First-principles data

Within HSE06+MBD (on r2SCAN+U+rVV10's structures), Si2Te (P-1) (scheme: MBD, parts: layers) is found to have an E_exf (HSE06+MBD) of 20.5 meV/Å².
Within HSE06+MBD (on r2SCAN+D4's structures), monoclinic As2Se3 (P21/c) (scheme: MBD, parts: layers) is found to have an E_exf (HSE06+MBD) of 13.1 meV/Å².